Computed values

Crystal & Case & Method & Remark & Electron affinity [eV] \\
\hline
Pt3SeS5 & sheet, +2.25% biaxial strain in its plane & RPBE & doubtful & 4.4 \\
Sc$_{2}$Se$_{2}$Te & 2D form, strained +1.2% along both in-plane axes & PBEsol & - & 4.7 \\